Computed values

Ba2Cu2SSe2 [C2/m], V_Se^{0} defect, 28-atom cell, from the pure elements
functional: DFT-PBEsol
E_f: 3.40 eV

MnCuGa [P-62m]
functional: r²SCAN+rVV10
remark: doubtful: it includes the strain energy of another functional's geometry
ΔEf: -0.18 eV/atom

AsC2SnTa4 [P-6m2], V_C^{0} defect, 32-atom cell, from the pure elements
functional: SevenNet-l3i5 (machine-learned potential)
E_f: 1.62 eV

InMnMoO6Sc [R3]
functional: DFT-r2SCAN
index of refraction n for 589 nm light: 2.074
index of refraction n for 193 nm light: 2.471
optical extinction coefficient at a wavelength of 193 nm: 1.062

Mn4AlZn3 [Im-3m]
functional: DFT-PBEsol
calculated band-gap energy: 0.00 eV

AlPu3 [P4mm]
functional: DFT-PBEsol
cell parameter a: 4.561 Å
unit-cell parameter c: 3.757 Å

Pb4SSe5Sn [C2/m]
functional: optB88-vdW
DOS near EF (about ±0.4 eV): 0.414 states/eV per atom

tin sesquiselenide(001) slab [Pnma], 7.1 Å film
functional: MS1
electron affinity (EA): 4.57 eV